Simulation summary

PBEsol predicts that AsBr2Cd3Cl in Pm has a hole effective mass mh* harmonically averaged over directions of 0.221 m0, a shear modulus (VRH average) of 6.09 GPa, a VRH-averaged elastic modulus E of 16.19 GPa, a Poisson's ratio (Voigt–Reuss–Hill average) of 0.330 and a vL (polycrystal) of 2.368 km s⁻¹. r²SCAN gives Bi2O7Si2 in C2/m a hole effective mass mh* harmonically averaged over directions of 0.930 m0. LDA gives CsF6Ge2Na in Pm (remark: doubtful) a hole effective mass mh* harmonically averaged over directions of 1.472 m0. BEEF-vdW predicts that NaMgSb in F-43m has a hole effective mass mh* harmonically averaged over directions of 0.225 m0, a shear modulus (VRH average) of 18.34 GPa, a VRH-averaged elastic modulus E of 46.03 GPa, an elastic constant C11 of 58.59 GPa and an elastic constant C12 of 17.61 GPa. r²SCAN predicts that Sr2Mg3AsP7 in Cm has a hole effective mass mh* harmonically averaged over directions of 0.630 m0, a frequency of the highest optical mode at Γ in the computed cell of 492.0 cm⁻¹ and a formation energy referenced to the Cm phases of Sr5AsP7 and Mg5AsP7 of 18.98 meV per atom. PBEsol+D3(BJ) gives CsKMg4Rb2Sb4 in I4mm a hole effective mass mh* harmonically averaged over directions of 0.470 m0 and a formation energy referenced to the P4mm phases of CsRbMg2Sb2 and KRbMg2Sb2 of 1.737 meV per atom. r²SCAN gives Ga4InP4Sb in R3m (remark: doubtful: the gap is so narrow that the bands may be inverted) a hole effective mass mh* harmonically averaged over directions of 0.181 m0. HSE06+D3(BJ) gives Br5INa2Pt in P1 a hole effective mass mh* harmonically averaged over directions of 0.920 m0, a shear modulus (VRH average) of 9.64 GPa, a VRH-averaged elastic modulus E of 24.68 GPa, a frequency of the highest optical mode at Γ in the computed cell of 239.0 cm⁻¹, a formation energy referenced to the R-3 phases of Na2PtI6 and Na2PtBr6 of 2.792 meV per atom and a Poisson's ratio (Voigt–Reuss–Hill average) of 0.280.